Computed values

PBEsol ΔSCF on r2SCAN geometries predicts that a defect pair of boron replacing aluminum and hafnium replacing aluminum in w-aluminium nitride (charge +1, atom: B with 4 N at 1.63 to 1.69 Å, part of the defect) (remark: such values missed their lab check, which had only other elements) has a B 1s core-level binding energy shift relative to substitutional B on the Al site in charge state 0 of 0.47 eV.
PBEsol ΔSCF on r2SCAN geometries gives a defect pair of boron replacing silicon and vanadium replacing silicon in 4H-carborundum (4H polytype, charge 0, on the Si site with 4 C at 1.89 to 1.90 Å and the Si site with 4 C at 1.88 to 1.89 Å, atom: B with 4 C at 1.74 to 1.82 Å, part of the defect) (remark: such values missed their lab check, which had only other elements) a B 1s core-level binding energy shift relative to substitutional B on the Si site in charge state -1 of 0.54 eV.